DFT results

r²SCAN gives ScMnAl4 [I4/mmm] (remark: the magnetic order is undecided) a maximum magnetic moment on an individual atom of 3.12 μ_B, a volume magnetization μ0M of 0.37 T, an absolute DOS spin polarization at EF of 18 % and a lowest energy among non-FM spin configurations, referenced to FM of 2 meV per magnetic atom. r²SCAN predicts that HfMoSi [Pnma] has a net spin moment of 0.00 μB/atom. r²SCAN gives a (0001) slab of PtAg₅ [P6̄2m] a r2SCAN energy change on adsorption of H₂S without dissociation of -0.55 eV. r2SCAN+rVV10 gives inverse perovskite Ba₃GeO [Pnma] a shear modulus of elasticity of 23 GPa and a tensile modulus of 59 GPa. r²SCAN predicts that Sm₈Pd₇Sb₁₇ [I4̄m2] (spin polarization neglected) (remark: 4f levels left out) has a theoretical bandgap energy of 0.00 eV. r²SCAN predicts that SrZn₂N₂ [P3̄m1] has a shear modulus of elasticity of 83 GPa and a tensile modulus of 203 GPa. r2SCAN+D4 predicts that ZrTe₃ [P2₁/m] has an elongation of the Wulff shape of 2.04, a particle flatness (Wulff model) of 1.75, a fraction of the Wulff shape covered by the predominant {hkl} family of 45 %, an average surface energy γ_avg of the Wulff particle of 0.27 J/m², an energy of formation for a particle 5 nanometres in size of -0.753 eV/atom and an ECS sphericity of 0.77. r2SCAN, against HSE06's band edges predicts that an Ag-for-Cd substitution in CuCdGaS₃ [Cm] has a deepest defect level measured from the nearest band edge of 0.54 eV, an acceptor ionization energy of 0.54 eV, a classical energy barrier to non-radiative capture at the defect of 2.00 eV and an acceptor PL peak energy of 0.79 eV.